beta-silicon nitride, Ge_Si–Hf_Si pair, net spin 1 μB at charge -1 and 0 μB at charge -2, in a metastable form at charge -1
functional: DFT (r2SCAN)
remark: it has rearranged away from the named sites; one charge is never the lowest (negative U); such values missed their lab check
E_rel (q = -1, from the q = -2 geometry): 1.32 eV
E_rel (q = -2, from the q = -1 geometry): 1.27 eV

the gas-phase dissociation Ta(NMe2)⁺ → Ta + NMe2⁺ (rearranged)
functional: ωB97M-V//ωB97X-D3(BJ)
remark: not checked against measurements; a ground state's spin is unsure; an atom's spin-orbit lowering may be too small
fragmentation energy at 0 K: 2.50 eV

a 5-layer stack of WS2 in AbA CaC AcA CaC AcA stacking, sites lettered from the bottom, anions in capitals
functional: rev-vdW-DF2
remark: not checked against measurements; this method probably binds layers somewhat too strongly
interlayer binding energy per interface: 22.79 meV/Å^2

monoclinic hafnium oxide (space group P2₁/c), Ba_Hf–S_O pair, charge +1, spin 1/2, on the O site with 3 Hf at a mean 2.08 Å, about C1 symmetry, nucleus: O with 4 Hf at 2.12 to 2.29 Å and 1 O at 2.44 Å, 2.78 Å from the atom with the most spin
functional: DD-PBE0 on HSE06 geometries
remark: this charge is never the stable one
¹⁷O isotropic hyperfine coupling constant: -3.94 MHz
¹⁷O dipolar hyperfine coupling T (A∥ = a_iso + 2T): -2.20 MHz
CQ(¹⁷O): -1.23 MHz
net spin within the atom's Voronoi cell: 0.013 electrons

diffusion of the pair of substitutional Cl and a vacancy on Si sites in bulk C11b MoSi2
functional: DFT (PBEsol)
remark: not checked against measurements
migration energy: 1.41 eV

AlN(10-10) fully covered with Al-NH₂ and N-H groups (one NH₂ per top Al, one H per top N), Sn atom (in C6H18N3Sn; bonded to 3 N, and to 2 N of the surface) of the adsorbed product of the step N-H* + Sn(NMe2)4 → N-Sn(NMe2)3* + HNMe2, coverage 1.08 per nm²
functional: r²SCAN ΔSCF on r²SCAN+rVV10 geometries
remark: not checked against measurements; the product may have lower forms
Sn 3d5/2 BE shift referenced to Sn bonded to 4 N in the free tetrakis(dimethylamino)tin molecule: -1.69 eV
initial-state part of the Sn 3d5/2 shift (relative to Sn bonded to 4 N in gaseous Sn(NMe2)4): -0.75 eV
final-state (screening) part of the Sn 3d5/2 shift (relative to Sn bonded to 4 N in gaseous Sn(NMe2)4): -0.94 eV

amorphous-phase Al₃O₃N, reaction Al-N + NH3 → Al-NH2 + H-N of one molecule with one Al-N bond, at one 1.92 Å bond picked as typical, with the attacked Al bonded to 2 O and 2 N, and the leaving N to 4 Al at angles of 100°, 101° and 113° to the bond
functional: r²SCAN+rVV10
remark: barely checked against measurements; a learned potential made the glass; other bonds change too; probably about 0.2 eV too low, to judge by coupled cluster on molecules; the search is unsure in glasses with a metal; includes a lasting rearrangement of the glass
ETS (vs. free gas + empty glass): 3.43 eV

monoclinic zirconia (space group P2₁/c), Mg_Zr–Hᵢ pair, charge 0, spin 1/2, about C1 symmetry, nucleus: O with 1 H at 1.74 Å, 2 Zr at 2.07 to 2.12 Å and 1 Mg at 2.11 Å, 2.7 Å from the atom with the most spin
functional: DD-PBE0 on HSE06 geometries
remark: this charge is never the stable one
¹⁷O isotropic hyperfine coupling constant: -7.67 MHz
¹⁷O dipolar hyperfine coupling T (A∥ = a_iso + 2T): -6.19 MHz
CQ(¹⁷O): 0.95 MHz
net spin within the atom's Voronoi cell: 0.035 electrons

a 6-atom Al cluster on bare Si(100), with buckled dimers (p(2×2)), lowest form found, unreacted with the surface
functional: HSE06+D3(BJ)//r²SCAN+rVV10
remark: the same calculation in r2SCAN+rVV10 missed its lab check; the flat form isn't level
energy to split into supported clusters of 4 and 2 atoms: -0.18 eV

clean Rh(111) surface, surface Rh atom (bonded to 9 Rh, and to Cl and W of the adsorbate; 0.1 Å above the adsorbate-free surface's top heavy atom; one of 2 alike) beside the adsorbed product of the step WCl4* → WCl3* + Cl* (earlier: WCl5 dissociates at its bond to Cl), coverage 1.01 per nm²
functional: r²SCAN+rVV10
remark: the product may have lower forms
shortest Rh–Rh bond length: 2.67 Å
max. Rh-Rh bond distance: 2.80 Å
bond length between surface Rh and adsorbate Cl: 2.46 Å
bond length between surface Rh and adsorbate W: 2.85 Å

α-cristobalite SiO₂(101) terminated by 4.9 non-geminal single silanol groups per nm², reaction O-Mn(iPr-amd)* + N2H4 → O-Mn(NHNH2)* + HiPr-amd (co-reactant's ligand exchange; following O-H* + Mn(iPr-amd)2 → O-Mn(iPr-amd)* + HiPr-amd; the grafted Mn is bonded to one O and one OH of the surface; iPr-amd = N,N'-diisopropylacetamidinato), 1.63 nm² cell
functional: transition-state theory on ωB97M-V//r²SCAN+rVV10
remark: r2SCAN+rVV10 missed its lab check on barriers; a barrierless path may exist; a lower path may exist; the products lie above the transition state
lg(k/s⁻¹), adsorbed state → TS, at 400 °C: 7.1

shorted MIM capacitor with a wurtzite ZnO(0001) dielectric and Ta(110) electrodes, 8 cation planes thick, bcc Ta strained to fit the film, single domain
functional: PBEsol with a finer k-mesh on r²SCAN+rVV10 geometries
remark: the same calculation in r2SCAN+rVV10 missed its lab check; an electrode reconstructed; an interface reacted; a band edge is near the Fermi level in r2SCAN+rVV10, so carriers may spill into the film; includes any change in the interface's bonding
ΔΦB for electrons (P away from electrode − P toward electrode): -0.59 eV

rhombohedral antimony telluride, Nb_Sb
functional: r²SCAN+rVV10
Bader charge on Nb for defect charge state q = +2: 1.39 e
Bader charge on Nb for defect charge state q = +1: 1.30 e
Bader charge on Nb for defect charge state q = 0: 1.19 e

amorphous indium zinc oxide with an atomic In:Zn ratio of 5:1, In atom (bonded to 6 O at 2.07 to 2.39 Å) (the higher in coupling of 2 such), defect-free, quenched sample 3
functional: r²SCAN with semicore states
remark: such values missed their lab check, which had only other elements; a learned potential made the glass; the sign means little, as η is near 1
C_Q(¹¹⁵In): 101 MHz

polar orthorhombic (Pca21) Hf₀.₅Zr₀.₅O₂ with La on 12.5% of the cation sites and compensating vacancies on 3.12% of the O sites, clamped to the polar phase's (001) plane at -2% biaxial strain, in its own lowest orientation, one quasi-random Hf14Zr14La4O62 cell
functional: r²SCAN+rVV10
mean Bader charge on La atoms: 2.15 e
mean Bader charge on Hf atoms: 2.72 e
mean Bader charge on Zr atoms: 2.67 e
mean Bader charge on O atoms: -1.35 e

non-crystalline In–Ga–Zn oxide with [In]:[Ga]:[Zn] = 4:1:1, hydroxyl's H at interstitial H (charge +1)
functional: LAK on r²SCAN geometries
remark: such values missed their lab check, which had only other elements; a learned potential made the glass; some sites aren't minima in HSE06; some sites include a lasting rearrangement of the glass
arithmetic mean of the ²H C_Q magnitudes at 30 sites: 0.230 MHz
²H quadrupole coupling e²qQ/h (C_Q), smallest magnitude among 30 sites: 0.133 MHz
upper end of the range of ²H C_Q magnitudes at 30 sites: 0.311 MHz
SD (1σ) of abs(C_Q) for ²H over 30 sites: 0.048 MHz
size of the quadrupole coupling C_Q of ²H, mean over the 4 sites where its O is bonded to 2 In: 0.227 MHz
mean magnitude of the ²H quadrupolar coupling constant C_Q over the 4 sites whose O is bonded to 2 In and 1 Ga: 0.234 MHz

gaseous BH(NHMe)2, name: bis(methylamino)borane
functional: G0W0@ωB97X-D3(BJ)//ωB97X-D3(BJ)
negative of the energy of occupied level 1 relative to vacuum, counted from the highest, degenerate levels grouped: 8.7 eV
negative of the energy of occupied level 2 relative to vacuum, counted from the highest, degenerate levels grouped: 10.6 eV
negative of the energy of occupied level 3 relative to vacuum, counted from the highest, degenerate levels grouped: 12.2 eV
negative of the energy of occupied level 4 relative to vacuum, counted from the highest, degenerate levels grouped: 13.0 eV
negative of the energy of occupied level 5 relative to vacuum, counted from the highest, degenerate levels grouped: 13.8 eV
negative of the energy of occupied level 6 relative to vacuum, counted from the highest, degenerate levels grouped: 14.6 eV

unsupported (101) nanosheet comprising 6 cationic layers of t-Hf₀.₅Zr₀.₅O₂ (P42/nmc), indexed on a 3.6 × 3.6 × 5.2 Å cell, Hf and Zr in alternate planes, bare, doped with 2 In for Hf and 1 O vacancy per 45 Å² cell, dopants in the second cation layer
functional: one-shot HSE06 on r²SCAN+rVV10 orbitals and geometries
remark: not checked against measurements; the doped film is only metastable
E_sol(In) per In, bixbyite In₂O₃ absorbed, monoclinic HfO₂ expelled: 0.075 eV per In

single palladium adatom at an A-type step, with its square microfacet, on Hf(0001)
functional: transition-state theory on PBEsol
remark: the same calculation in r2SCAN+rVV10 missed its lab check on barriers
rate constant k(25 °C) per path for hops along the step's lower edge: 5500 s⁻¹
rate constant k(100 °C) per path for hops along the step's lower edge: 310000 s⁻¹
rate constant k(250 °C) per path for hops along the step's lower edge: 3e+07 s⁻¹
rate constant k(400 °C) per path for hops along the step's lower edge: 3.8e+08 s⁻¹

neutral complex [TiF(OH)₂(H₂O)₃] in water, octahedral, doublet
functional: B3LYP-D4/C-PCM with no outer waters
highest harmonic frequency: 3841 cm^-1

HZO (space group Pc), S_O, on the O site with 2 Hf + 2 Zr neighbours at a mean 2.19 Å, net spin 1 μB at charge +5 and 0 μB at charge +4, in a metastable form at charge +5
functional: DD-r²SCAN
remark: it has rearranged away from the named sites; one charge is never the lowest (negative U); an unsure charge correction; a lower structure may be missing
total mass-weighted distortion ΔQ (+5/+4): 2.72 amu^½ Å
maximum atomic displacement between charge states +5 and +4: 0.16 Å

MoI₄ + HCOOH → Mo(HCOO)I₃ + HI (gas-phase protonolysis)
functional: transition-state theory with Eckart tunneling on PW6B95-D3(BJ)//ωB97X-D3(BJ)
remark: the same calculation in ωB97M-V missed its lab check on rates
log₁₀ of the rate coefficient in cm³ molecule⁻¹ s⁻¹ at 100 °C in the high-pressure limit: -19.9
log₁₀ of the rate coefficient in cm³ molecule⁻¹ s⁻¹ at 200 °C in the high-pressure limit: -18.6
log₁₀ of the rate coefficient in cm³ molecule⁻¹ s⁻¹ at 300 °C in the high-pressure limit: -17.7
log₁₀ of the rate coefficient in cm³ molecule⁻¹ s⁻¹ at 400 °C in the high-pressure limit: -17.0

reaction H2* + I* → HI* + H* on Al-terminated D023-ZrAl3(110)
functional: rev-vdW-DF2
breaking H–H bond length in the transition state: 1.35 Å
H-I bond length in the transition state (forming bond): 1.75 Å
magnitude of the TS imaginary frequency with the slab atoms held fixed: 608 cm^-1
transition-state net Bader charge of the adsorbate: -0.81 e
ΔE_ZPE‡ for the forward reaction: -0.06 eV

Zn solute at the Σ5(210)[001] STGB in bcc W, substituting on the most open W site, one solute atom per 0.90 nm²
functional: DFT (r2SCAN)
remark: this method missed its lab check
segregation energy from substitutional solution in bulk tungsten (negative when the solute is bound): -0.46 eV